First-principles data

hexagonal ruthenium metal in P63/mmc, randomly distributed substitutional Mg on Ru sites, 12.0 defects per 100 lattice sites, static lattice, directionally averaged; LDA + Kubo-Greenwood on PBEsol geometries; residual resistivity ρ0 64.8 μΩ-cm; specific residual resistivity of the defects ρ0/c 5.4 μΩ cm per % of sites